First-principles data

Calculations on a (110) slab of tetragonal SiS2 (13.6 Å thin film) with r2SCAN yield an ionization potential of 7.03 eV.